DFT results

Q: What does DFT (LDA) give for In2Al2PAs3 [Cm] (on the lattice of Ga2Al2PAs3)?
A: The calculated minimum direct energy gap is 0.945 eV.